We ran HSE06 hybrid DFT on Gd on C's site in Si2CN4 (Aea2) and found that its nearest-neighbour Gd–N distance, charge state +3 is 2.35 angstrom, its Δr(Gd) from the lattice site, q = +3 is 2.25 angstrom, its nearest-neighbour Gd–N distance, charge state +2 is 2.22 angstrom, its Δr(Gd) from the lattice site, q = +2 is 2.45 angstrom, its nearest-neighbour Gd–N distance, charge state +1 is 2.18 angstrom and its Δr(Gd) from the lattice site, q = +1 is 2.34 angstrom.